Compound; Space group; Theory; Formation energy [eV atom⁻¹]; expt.
2H-SnS2; -; r2SCAN meta-GGA; -0.49; formation enthalpy -36.7 kcal/mol, or -0.53 eV/atom (298 K)
Ca2InNbO6; P21/c; r2SCAN meta-GGA; -2.90; -